r2SCAN+rVV10 gives the yttrium monosilicide (111) [Cmcm]/LaCuO3(11-20) [R-3c] interface a work of separation of 4.46 J/m², a shortest distance across of 1.68 Å and a contact potential of -2.31 eV.

r2SCAN+rVV10 gives the RbHoS2(10-14) [R-3m]/gallium arsenide (110) [F-43m] interface, fit 3 a work of separation of 0.573 J/m², a shortest distance across of 2.39 Å and an interface dipole of -1.65 eV.

r2SCAN+rVV10 predicts that the gold(110) [Fm-3m]/TiPtGe(110) [F-43m] interface (remark: this method failed a lab check: work of separation) has a work of separation of 2.82 J/m².

r2SCAN+rVV10 gives Fm-3m ThN(100) on P4/mbm Hf3Ge2(100) a work of separation of 2.87 J/m², a shortest distance across of 2.13 Å and a contact potential of -0.884 eV.

r2SCAN+rVV10 predicts that the Ti5Te4(110) [I4/m]/indium monotelluride (110) [Fm-3m] interface has a work of separation of 0.641 J/m², a shortest distance across of 2.83 Å and a contact potential of -0.612 eV.

r2SCAN+rVV10 predicts that Fm-3m MgSe(100) on Pnma Ba3GeO(010) has a work of separation of 0.703 J/m², a shortest distance across of 1.93 Å and an interface dipole of 1.31 eV.

r2SCAN+rVV10 predicts that lead tungstate (101) with a copper(001) overlayer (remark: this method failed a lab check: a work of adhesion's change between two substrates) has a work of separation of 0.720 J/m², a work of adhesion (at most twice the metal's surface energy) of 0.722 J/m² and a contact angle of 130 degrees.

r2SCAN+rVV10 predicts that the niobium diselenide (0001) [P6_3/mmc]/niobium(111) [Im-3m] interface has a work of separation of 2.33 J/m², a shortest distance across of 2.54 Å and a contact potential of 1.91 eV.

r2SCAN+rVV10 gives P21/c GeS2(001) on I4/mmm Ba2HfS4(110) a work of separation of 0.303 J/m², a shortest distance across of 2.85 Å and an interface dipole of -0.343 eV.

r2SCAN+rVV10 predicts that the calcium titanate (001) [Pnma]/magnesium fluoride (100) [P4_2/mnm] interface has a work of separation of 1.64 J/m², a shortest distance across of 2.00 Å and an interface dipole of -1.91 eV.

r2SCAN+rVV10 gives Pa-3 PdSb2(110) on Pnnm In4Te3(010) (remark: this method failed a lab check: work of separation) a work of separation of 0.627 J/m².

r2SCAN+rVV10 predicts that the Pt6Si5(001) [P2_1/m]/germanium telluride (11-20) [R3m] interface (remark: this method failed a lab check: work of separation) has a work of separation of 1.52 J/m².